According to GGA-PBEsol, La replacing Ba (La_Ba) in NaCl-type barium sulfide (12.5% La-doped) has a calculated maximum gap around the Fermi energy of 1.737 eV and a calculated gap between the highest occupied and lowest unoccupied levels of 0.000 eV. Experimentally, undoped BaS (NaCl type, Fm-3m) has a band gap of 3.81 eV (single crystal, 2 K, indirect, X conduction band to Γ valence band).